First-principles data

We ran Boltzmann equation in r2SCAN+rVV10, with Si's mass set to 72.6 on SnSiTe2 (Pm) (temperature: 300, mass of: Si, mass: 72.6) and found that its Tr(κ_ph)/3 at T = 300 K from the phonon Boltzmann equation at the r2SCAN level, with one atomic species assigned a different mass is 1.94 W/(m K), its phonon thermal conductivity κ_ph in the highest-κ direction at 300 K, from the Boltzmann equation with r2SCAN and a modified mass for one element is 2.48 W/(m K), its κ_lat along the lowest-conductivity axis (T = 300 K, BTE, r²SCAN, mass of one atomic species changed) is 1.53 W/(m K), its κ_L,max/κ_L,min at 300 K (r²SCAN, BTE, mass of one element modified) is 1.62, its isotopically pure average lattice thermal conductivity at 300 K (r2SCAN, BTE, one element's mass changed) is 1.95 W/(m K) and its mean phonon Γ/ω at 300 K (r2SCAN BTE, atomic mass of one species altered) is 3.52 %.
We ran Boltzmann equation in r2SCAN+rVV10, with Zn's mass set to 200.6 on Mg2Te3Zn (Cc, No. 9) (temperature: 300, mass of: Zn, mass: 200.6) and found that its Tr(κ_ph)/3 at T = 300 K from the phonon Boltzmann equation at the r2SCAN level, with one atomic species assigned a different mass is 4.19 W/(m K), its phonon thermal conductivity κ_ph in the highest-κ direction at 300 K, from the Boltzmann equation with r2SCAN and a modified mass for one element is 4.60 W/(m K), its κ_lat along the lowest-conductivity axis (T = 300 K, BTE, r²SCAN, mass of one atomic species changed) is 3.77 W/(m K), its κ_L,max/κ_L,min at 300 K (r²SCAN, BTE, mass of one element modified) is 1.22, its isotopically pure average lattice thermal conductivity at 300 K (r2SCAN, BTE, one element's mass changed) is 4.33 W/(m K) and its mean phonon Γ/ω at 300 K (r2SCAN BTE, atomic mass of one species altered) is 1.05 %.
We ran Boltzmann equation in r2SCAN+rVV10, with Hg's mass set to 112.4 on ordered Mg0.75Hg0.25Te (P-43m, No. 215) (temperature: 300, mass of: Hg, mass: 112.4) and found that its Tr(κ_ph)/3 at T = 300 K from the phonon Boltzmann equation at the r2SCAN level, with one atomic species assigned a different mass is 3.15 W/(m K), its phonon thermal conductivity κ_ph in the highest-κ direction at 300 K, from the Boltzmann equation with r2SCAN and a modified mass for one element is 3.15 W/(m K), its κ_lat along the lowest-conductivity axis (T = 300 K, BTE, r²SCAN, mass of one atomic species changed) is 3.15 W/(m K), its κ_L,max/κ_L,min at 300 K (r²SCAN, BTE, mass of one element modified) is 1.00, its isotopically pure average lattice thermal conductivity at 300 K (r2SCAN, BTE, one element's mass changed) is 3.21 W/(m K) and its mean phonon Γ/ω at 300 K (r2SCAN BTE, atomic mass of one species altered) is 1.84 %.
We ran Boltzmann equation in r2SCAN, with Sn's mass set to 47.9 on LaO6SbSn (P312, No. 149) (temperature: 300, mass of: Sn, mass: 47.9) and found that its Tr(κ_ph)/3 at T = 300 K from the phonon Boltzmann equation at the r2SCAN level, with one atomic species assigned a different mass is 8.20 W/(m K), its phonon thermal conductivity κ_ph in the highest-κ direction at 300 K, from the Boltzmann equation with r2SCAN and a modified mass for one element is 9.06 W/(m K), its κ_lat along the lowest-conductivity axis (T = 300 K, BTE, r²SCAN, mass of one atomic species changed) is 6.46 W/(m K), its κ_L,max/κ_L,min at 300 K (r²SCAN, BTE, mass of one element modified) is 1.40, its isotopically pure average lattice thermal conductivity at 300 K (r2SCAN, BTE, one element's mass changed) is 8.23 W/(m K) and its mean phonon Γ/ω at 300 K (r2SCAN BTE, atomic mass of one species altered) is 1.06 %.
We ran Boltzmann equation in r2SCAN, with Ca's mass set to 137.3 on Ca4F6O (P42/nmc, No. 137) (temperature: 300, mass of: Ca, mass: 137.3) and found that its Tr(κ_ph)/3 at T = 300 K from the phonon Boltzmann equation at the r2SCAN level, with one atomic species assigned a different mass is 4.45 W/(m K), its phonon thermal conductivity κ_ph in the highest-κ direction at 300 K, from the Boltzmann equation with r2SCAN and a modified mass for one element is 4.51 W/(m K), its κ_lat along the lowest-conductivity axis (T = 300 K, BTE, r²SCAN, mass of one atomic species changed) is 4.35 W/(m K), its κ_L,max/κ_L,min at 300 K (r²SCAN, BTE, mass of one element modified) is 1.04, its isotopically pure average lattice thermal conductivity at 300 K (r2SCAN, BTE, one element's mass changed) is 4.49 W/(m K) and its mean phonon Γ/ω at 300 K (r2SCAN BTE, atomic mass of one species altered) is 3.35 %.
When Li4P2Sr (R-3m, No. 166) (temperature: 300, mass of: Sr, mass: 31.0) is calculated with Boltzmann equation in r2SCAN+rVV10, with Sr's mass set to 31 (remark: relaxed again to a volume 8% larger than its try's), the Tr(κ_ph)/3 at T = 300 K from the phonon Boltzmann equation at the r2SCAN level, with one atomic species assigned a different mass is 5.22 W/(m K), the phonon thermal conductivity κ_ph in the highest-κ direction at 300 K, from the Boltzmann equation with r2SCAN and a modified mass for one element is 5.70 W/(m K), the κ_lat along the lowest-conductivity axis (T = 300 K, BTE, r²SCAN, mass of one atomic species changed) is 4.27 W/(m K), the κ_L,max/κ_L,min at 300 K (r²SCAN, BTE, mass of one element modified) is 1.33, the isotopically pure average lattice thermal conductivity at 300 K (r2SCAN, BTE, one element's mass changed) is 5.30 W/(m K) and the mean phonon Γ/ω at 300 K (r2SCAN BTE, atomic mass of one species altered) is 1.91 %.
We ran Boltzmann equation in r2SCAN+rVV10, with Hg's mass set to 65.4 on ordered Hg0.2Cd0.8Te (R3m, No. 160) (temperature: 300, mass of: Hg, mass: 65.4) and found that its Tr(κ_ph)/3 at T = 300 K from the phonon Boltzmann equation at the r2SCAN level, with one atomic species assigned a different mass is 2.22 W/(m K), its phonon thermal conductivity κ_ph in the highest-κ direction at 300 K, from the Boltzmann equation with r2SCAN and a modified mass for one element is 2.35 W/(m K), its κ_lat along the lowest-conductivity axis (T = 300 K, BTE, r²SCAN, mass of one atomic species changed) is 1.94 W/(m K), its κ_L,max/κ_L,min at 300 K (r²SCAN, BTE, mass of one element modified) is 1.21, its isotopically pure average lattice thermal conductivity at 300 K (r2SCAN, BTE, one element's mass changed) is 2.23 W/(m K) and its mean phonon Γ/ω at 300 K (r2SCAN BTE, atomic mass of one species altered) is 4.06 %.
We ran Boltzmann equation in r2SCAN, with Sn's mass set to 69.7 on LuO6SbSn (P312, No. 149) (temperature: 300, grain: 20, mass of: Sn, mass: 69.7) and found that its Tr(κ_ph)/3 at T = 300 K from the phonon Boltzmann equation at the r2SCAN level, with one atomic species assigned a different mass is 13.76 W/(m K), its phonon thermal conductivity κ_ph in the highest-κ direction at 300 K, from the Boltzmann equation with r2SCAN and a modified mass for one element is 14.56 W/(m K), its κ_lat along the lowest-conductivity axis (T = 300 K, BTE, r²SCAN, mass of one atomic species changed) is 12.18 W/(m K), its κ_L,max/κ_L,min at 300 K (r²SCAN, BTE, mass of one element modified) is 1.20, its isotopically pure average lattice thermal conductivity at 300 K (r2SCAN, BTE, one element's mass changed) is 13.84 W/(m K) and its mean phonon Γ/ω at 300 K (r2SCAN BTE, atomic mass of one species altered) is 0.86 %.